Compound; Case; Functional; Remark; Result
reaction Mo(C6H6)2* → Mo(C6H6)* + C6H6* on Si-terminated tetragonal MoSi2(112) precovered with 3.6 N(CH3)2 per nm²; simulation cell of 1.65 nm² in the surface plane; optB88-vdW//rev-vdW-DF2; "the same calculation in rev-vdW-DF2 missed its lab check on clean surfaces' barriers; the barrier may be too high, as the path starts above the reactants' lowest state; the clean surface's value is doubtful; only an estimate, as no saddle converged; it binds differently on the clean surface"; change in transition-state energy from the clean surface, with both energies relative to the gas 0.30 eV
Al(CH3CH(CH2)CH3)Cl2 on the Al-terminated Ni2Al3(10-11) surface; -; optB88-vdW//rev-vdW-DF2; the same calculation in rev-vdW-DF2 missed its lab check on binding energies; "ΔG_ads (harmonic approximation, 200 °C, 10 Pa) -1.22 eV; ΔG_ads (harmonic approximation, 300 °C, 10 Pa) -0.94 eV; ΔG_ads (harmonic approximation, 400 °C, 10 Pa) -0.66 eV"